Q: What does optB88-vdW//rev-vdW-DF2 give for the elementary step CH2CCHC* + * → CHCCHC* + H* on Ru(10-15) (remark: the same calculation in rev-vdW-DF2 missed its lab check)?
A: The E_TS − E_IS, with the adsorbed reactant as initial state is 0.93 eV.

Q: What does RPBE//rev-vdW-DF2 give for the Al(C2H5)2F* → Al(C2H5)2* + F* step on the Al-terminated γ-TiAl(110) slab (remark: a reactant or product has no intact minimum)?
A: The E_TS − E_IS, with the adsorbed reactant as initial state is 0.43 eV and the energy of the activated complex relative to the reactant in the gas phase is -0.17 eV.

Q: What does optB88-vdW//rev-vdW-DF2 give for the reaction SiCl3CH3* → CH3* + SiCl3* on Si-terminated tetragonal WSi2(112) (remark: the same calculation in rev-vdW-DF2 missed its lab check; only an estimate, as no saddle converged)?
A: The E_TS − E_IS, with the adsorbed reactant as initial state is 1.98 eV and the energy of the activated complex relative to the reactant in the gas phase is 1.43 eV.

Task: estimate the RPBE//rev-vdW-DF2 result for Ir(acac)3* → Ir(acac)2* + acac* on Ir(211) (acac: acetylacetonate) (remark: DFT didn't follow the whole path).
Answer: E_TS − E_IS, with the adsorbed reactant as initial state 1.51 eV and energy of the activated complex relative to the reactant in the gas phase 1.17 eV